DFT results

a single S adatom on bare GaN(10-10) by HSE06+D3(BJ)//r²SCAN+rVV10 (remark: not checked against measurements) -> adatom binding energy relative to the free atom (negative = bound) -3.399 eV
4H-silicon carbide [P63mc], Rh interstitial defect (Rh_{i}), 4H polytype, charge +2, spin 1/2, about Cs symmetry, nucleus: C with 4 Si at 1.88 to 1.99 Å and 1 Rh at 2.32 Å, 2.32 Å from the atom with the most spin by PBEsol on HSE06 geometries -> isotropic ¹³C hyperfine coupling constant 46.4 MHz, axial component b of the carbon-13 hyperfine tensor (A∥ = a + 2b) 10.3 MHz, local spin population from Voronoi analysis 0.110 electrons
reaction H2* → 2 H* on Al-terminated γ-TiAl(110) precovered with 11.0 Cl per nm², 1.37 nm² surface supercell by r²SCAN+rVV10//rev-vdW-DF2 (remark: the same calculation in rev-vdW-DF2 missed its lab check on clean surfaces' barriers; the surface itself rearranges; the layer rearranges into a lower form than its reference; the layer has a lower arrangement that the search missed; the barrier may be too high, as the path starts above the reactants' lowest state; counts from the reactant's rearranged layer; the top may be too high, as its layer is in a higher form than the reactant's; may include a further rebuilding of the surface; the layer is metastable; the saddle is mainly another motion than the bond's breaking; the slab's lower magnetic state isn't used) -> activation energy from the adsorbed reactant 1.59 eV
WC (tungsten carbide) [P-6m2], isotypic with WC, isotropic tensile stress state by r²SCAN (remark: not checked against measurements; in r2SCAN an instability sets in before the peak) -> ideal strength under isotropic triaxial tension (first maximum of the Cauchy stress) 66.8 GPa, nominal mean linear strain at the stress peak 16 %, ideal-strength-to-triaxial-modulus ratio σid/(3B) 0.055